One Xe atom in amorphous SiO$_{2}$ (densified) (most stable site in a single supercell, center 2.68 Å from the nearest unperturbed host atom, shortest guest–host distance d(Xe–O) = 3.12 Å) was studied in r²SCAN on r²SCAN+rVV10 geometries (remark: not checked against measurements; the glass is a bond-switching model), where its incorporation energy E$_{inc}$ (free-gas reference, negative means bound) equals 0.55 eV.